At the GGA-PBEsol level, CsRbK2ZnAs2 (space group R3m) shows an electron band mass of 0.25 m0.
According to GGA-PBEsol, Pb2HgZn3Te6 (space group P3m1) has an electron band mass of 0.50 m0.